Formula & System & Theory & Remark & Bader charge on Kr [e] & Maximum atomic displacement of the glass [Å] & Glass-network distortion energy ΔE_dist [eV] \\
\hline
Si36O75H6 model of amorphous SiO2 with a 1:6 OH-to-Si ratio & one Kr atom, most stable site in a single supercell, center 3.16 Å from the nearest unperturbed host atom, shortest guest–host distance d(Kr–O) = 3.23 Å, static & r2SCAN+rVV10 & the glass is a bond-switching model & 0.02 & 0.13 & 0.03 \\
vitreous AlN & one Kr atom, most stable site in a single supercell, center 2.15 Å from the nearest unperturbed host atom, shortest guest–host distance d(Kr–N) = 2.49 Å, static & r2SCAN+rVV10 & a learned potential made the glass & -0.15 & 0.35 & 0.96 \\